Computed values

Compound; Symmetry; Case; Theory; Result
AuYMg2; Cmcm; (110)-oriented surface, 12.1 Å thick layer; DFT (LDA); workfunction 3.91 eV
β-PbLi; -; Ag dopant on a Pb site, 1 in every 16 substituted; DFT (r2SCAN); "a 3.515 Å; ⟨dNN⟩ (dopant site, 8-fold coordination) 2.957 Å; per-atom volume change ΔV/V0 -2.224 %"